Calculated properties

vdW-DF-C09 run on ordered VSe0.75S0.25 (space group Pm) (remark: doubtful: it includes the strain energy of another functional's geometry) finished: alloy formation enthalpy from the Pnma parent compounds VS and VSe = 20.77 meV/atom